{"compound": "α-quartz silica", "space_group": "P3₂21", "system": "N–Mg defect pair (N_O–Mg_Si), q = -1, point group C1", "method": "RPBE at r2SCAN's lattice", "nitrogen–silicon bond distance in the defect center [Å]": 1.756}